First-principles data

- amorphous Si3N4 with F and NH surface densities of 4.3 and 4.3 nm⁻², respectively, etch step (*N)SiF3 + HF(g) + HF(g) → *NH + HF(g) + SiF4(g) (HF breaking the last Si-N back bond, with a second HF as the proton's relay; once the site has reacted with 2 HF), initial coordination shell of the reacting Si: 3 F at 1.57, 1.57 and 1.58 Å plus 1 N at 1.68 Å, scissile bond 1.68 Å, supercell area 1.16 nm²: r2SCAN+rVV10 (remark: its edge-sharing tetrahedra may be unusually reactive; one patch of a glass that a learned potential made; one site of one small amorphous model; the reference surface relaxed to a lower form; the surface is metastable, as it has a lower form) highest occupied level of the slab (after the step, with any gaseous product gone, relative to vacuum) -5.73 eV, lowest unoccupied level of the slab (after the step, with any gaseous product gone, relative to vacuum) -1.53 eV, change in the cell's outward dipole (after the step, with any gaseous product gone, from the surface before the step) 0.42 e Å
- gas-phase dissociation IrCp(PMe3)⁺ → Ir(PMe3) + Cp⁺: ωB97M-V//ωB97X-D3(BJ) (remark: not checked against measurements) dissociation energy at 0 K 5.78 eV
- near-interface N-Ga3 dangling bond for Al2SiO5 on GaN(0001), 1.0 Å into the GaN from interface 2, the N face, (000-1), of GaN against Al2SiO5, total charge 0, reaction: N• + H2 → N-H + H: LC-ωPBE + transition-state theory with a kT/h prefactor (remark: one path at one site in one model; not checked against measurements) log10 of the zero-point-corrected forward rate per second (at 125 °C) 9.4, log10 of the zero-point-corrected forward rate per second (at 400 °C) 11.1, log10 of the zero-point-corrected reverse rate per second (at 125 °C) 2.8, log10 of the zero-point-corrected reverse rate per second (at 400 °C) 7.1
- hydroxylated monoclinic HfO2(001), with 7.6 bridging OH per nm², surface Hf atom (bonded to 6 O, and to O of the adsorbate; 1.0 Å below the adsorbate-free surface's top heavy atom) beside reacted acetylacetone (enol) (split into C5H7O2 (on Hf) and H (on O)), coverage 0.95 per nm²: HSE06 ΔSCF on r2SCAN+rVV10 geometries (remark: its lab check passed, but had no case like this; other products may be lower; less sure for a transition metal in a compound) core-level Hf 4f7/2 binding-energy shift (relative to the substrate's own line) 0.37 eV
- pseudomorphic Pt on monolayer WS2, 2 monolayers: r2SCAN+rVV10 work function 5.73 eV, shortest distance from the first layer to substrate S 2.27 Å, Bader charge per atom of the first layer 0.07 e, magnitude of the top layer's Hirshfeld spin moment per atom 0.55 μB, top layer's d-band centre relative to the Fermi level -1.80 eV
- surface reaction W(CH2)(CH3)5_ads → W(CH3)5_ads + CH2_ads over W(110): harmonic transition-state theory on rev-vdW-DF2 (remark: this method missed its lab check on barriers; a lower path, on which other bonds change too, may exist; a reactant or product has no intact minimum) log10 of the backward rate constant in s⁻¹ (300 °C, per site at unit coverages) -1.1
- Ir/o-ZrO2/Ir stack in short circuit ((001)-oriented Pca2_1 film, (111)-oriented metal), 8 cation layers thick, fcc Ir strained to match the film, abrupt interfaces, single domain, polarization referenced to cubic fluorite: r2SCAN+rVV10 (remark: not checked against measurements) lower principal strain of the electrode to fit the film (positive if tensile) -6.2 %, higher principal strain of the electrode to fit the film (positive if tensile) 2.4 %
- interstitial O near the interface of amorphous Al2O3 on amorphous InGaZnO4, 2.3 Å into the amorphous Al2O3 from interface 1, bonded to 1 Al + 1 In + 1 O at charge +1, bonded to 2 Al + 1 In at charge -2: DFT-HSE06 (remark: one site in one model; the defect moves or rebonds away from this site) net spin moment (charge state -1) 1 μB, length of the O atom's shortest bond, to Al (charge state -1) 1.808 Å, intrinsic atomic orbital (IAO) charge of the O atom (charge state -1) -0.75 e, largest Hirshfeld spin of one atom, on O (charge state -1) 0.53 μB
- atomic argon (one atom) on free-standing single-layer graphene with one V_C defect: transition-state theory on r2SCAN+rVV10 (remark: not checked against measurements; rough, by a factor of ten or more; no tunnelling) log10 of the rate of crossing the barrier through the sheet in s⁻¹ (per opening, from the gas at 1 bar, 25 °C) -147.8, log10 of the prefactor for crossing the barrier through the sheet in s⁻¹ (per opening, from the gas at 1 bar, 25 °C) 5.5, log10 of the rate of crossing the barrier through the sheet in s⁻¹ (per opening, from the gas at 1 bar, 400 °C) -62.2, log10 of the prefactor for crossing the barrier through the sheet in s⁻¹ (per opening, from the gas at 1 bar, 400 °C) 5.7
- dissociative electron capture by gaseous WO2I2 to give WO2I + I⁻: PBE0-D3(BJ)//ωB97X-D3(BJ) (remark: not checked against measurements) thermochemical threshold energy at 0 K 0.32 eV
- reaction Cu(hfac)2(g) + 4 [AlH(CH3)2]2(g) → CuAl2(s) + 2 Al(hfac)(CH3)2(g) + 4 Al(CH3)3(g) + 4 H2(g), hfac: hexafluoroacetylacetonate: ωB97M-V with measured sublimation enthalpies and rev-vdW-DF2's formation energy of the solid (remark: this method missed its lab check) reaction enthalpy at 298 K -2.82 eV
- amorphous indium gallium zinc oxide with an atomic ratio of In:Ga:Zn = 2:1:2, O atom (bonded to 1 In and 3 Zn; 2.92 Å from the defect) at an O vacancy (charge 0; the missing O was bonded to 1 In, 1 Ga and 1 Zn; nearest metals Zn at 1.7 Å, In at 1.8 Å, Ga at 2.4 Å, Zn at 2.9 Å and In at 3.2 Å): DFT-r2SCAN (remark: not checked against measurements; a learned potential made the glass; with the core hole its sign may differ) initial-state O 1s binding-energy shift (relative to its element's mean in the defect-free film) 0.58 eV, initial-state O 1s binding-energy shift (relative to the same atom without the defect) 0.11 eV